Simulation summary

Calculations on BaSm2Te4 (space group Pnma, orthorhombic) with r2SCAN yield a bulk modulus of 40 GPa.

With r2SCAN, we obtain for Sc16PtCu32Ga15 (space group Im-3m, cubic) a ΔHf of -0.4 eV atom⁻¹.

With r2SCAN, we obtain for the (100) surface of SrMg7Cd24Te32 (space group Fmm2) a surface energy per unit area of 0.3 J m⁻².

With r2SCAN+rVV10, we obtain for the olivine-type Mg2GeSe4 (100) surface a surface energy per unit area of 0.5 J m⁻².

With r2SCAN, we obtain for SmBi2O4Br (space group P4/mmm, tetragonal) (remark: 4f levels left out) a calculated energy band gap of 1.7 eV.

Calculations on the Ca2Cl3F (20-1) surface (space group C2/m, monoclinic) with band alignment in G0W0 (on r2SCAN's bands) yield a G₀W₀ ionization energy (IE) of the lowest-energy facet of 9.80 eV and a G0W0 electron affinity of the most stable surface of 1.43 eV.

With r2SCAN, we obtain for SrLuCuSe3 (space group Cmcm, orthorhombic) a ΔHf of -1.8 eV atom⁻¹.

Calculations on the BaCaTe2 (10-14) surface (space group R-3m, rhombohedral) with r2SCAN+rVV10 yield an ionization potential (IP) of 4.6 eV.

With the study of doping limits (r2SCAN+rVV10, against HSE06's band edges), we obtain for Ag2HgSnTe2S2 (space group P1, triclinic) a p-type Fermi-level pinning energy above the valence-band maximum of 0.20 eV and an upper limit of the Fermi level under n-type doping, measured down from the CBM of 0.03 eV.

Calculations on the LiCu2As2 (111) surface (space group C2/m, monoclinic) with r2SCAN yield a work function φ of 4.9 eV.

Calculations on the RbCaAs (001) surface (space group P4/nmm, tetragonal) with r2SCAN yield an ionization potential (IP) of 2.3 eV.

Calculations on the Fe3Sn4 (100) surface (space group C2/m, monoclinic) with RPBE yield a work function φ of 3.9 eV.

With HSE06, we obtain for Ba3Si2As4 (space group C2/c, monoclinic) a calculated smallest direct band-gap energy Eg,dir of 1.45 eV.

Calculations on Sr3In2O6 (space group Pmc21, orthorhombic) with r2SCAN (on a learned potential's structures, which DFT didn't relax again where its forces were small, with any size correction from that potential's own relaxations) yield a copper interstitial migration energy along the most favorable pathway of 1.30 eV.

Calculations on the SrLaGa3O7 (221) surface (space group Cmm2, orthorhombic) with r2SCAN yield a surface energy per unit area of 1.1 J m⁻².

Calculations on Ba5Sr4Ca4 (space group I4/m, tetragonal) with r2SCAN+rVV10 (remark: the magnetic order is undecided) yield a net magnetization of 0.1 Bohr magnetons per atom.

Calculations on a zinc interstitial in Fe7Ni5 (space group Cmmm, orthorhombic) with r2SCAN (remark: with the framework broken) yield a binding energy of a single interstitial Zn atom of -3.31 eV.

With PBEsol, we obtain for Cu3Nb2O8 (space group P-1, triclinic) (compare: mixture) a V0 (PBEsol) of 11.42 Å³/atom, an energy of formation ΔEf (GGA-PBEsol) of -1.672 eV atom⁻¹ and a maximum local magnetic moment (PBEsol) of 0.53 μ_B.

With r2SCAN+rVV10, we obtain for the (112) surface of CeRu2CP (space group Cmcm) a work function φ of 3.8 eV.

With r2SCAN, we obtain for the (111) surface of Sr2ScNbO6 (space group P21/c) a surface energy per unit area of 1.3 J m⁻².

Calculations on the (112) surface of NbNi2B2 (space group I4/mmm) with RPBE yield an adsorption energy of atomic hydrogen at the GGA-RPBE level of -0.67 eV, a ΔE_CO* (RPBE) of -1.54 eV and a RPBE adsorption energy of H relative to that of CO of 0.87 eV.

With r2SCAN, we obtain for a neutral oxygen vacancy in fluorite HfO2 a change in total cell magnetization due to one vacancy of 0.00 μ_B.

With r2SCAN, we obtain for the Ag3AuS2 (10-11) surface (space group R-3m, rhombohedral) (remark: may be polar) a surface energy per unit area of 0.8 J m⁻².

With RPBE, we obtain for Sc3SiTe2 (space group C2/m, monoclinic) an adsorption energy of atomic hydrogen at the GGA-RPBE level of 0.11 eV, an adsorption energy of atomic oxygen at the GGA-RPBE level of -1.28 eV and a RPBE adsorption energy difference E_ads(H) − E_ads(O) of 1.39 eV.